{"compound": "MgCd2Se2S", "space_group": "Cmc2_1", "system": "Ag interstitial (Ag_i)", "method": "r2SCAN+rVV10", "remark": "may include the filling of a band", "binding energy of one added Ag atom [eV]": -2.11}
{"compound": "magnesium cadmium telluride (Mg3CdTe4)", "space_group": "P-4m2", "system": "Ag interstitial (Ag_i)", "method": "r2SCAN+rVV10", "remark": "may include the filling of a band", "binding energy of one added Ag atom [eV]": -2.05}